C on Hf's site near the interface of monoclinic HfO2(001) on amorphous SiO2, 0.4 Å into the monoclinic HfO2 layer from interface 2, 7-fold coordinated by O
functional: TASK
remark: one site in one model; a metastable level in HSE06; includes a wider rearrangement of the stack; its depth differs with its charge; the same calculation in HSE06 missed its lab check
ε(-1/-2) − E_VBM (monoclinic HfO2): 2.43 eV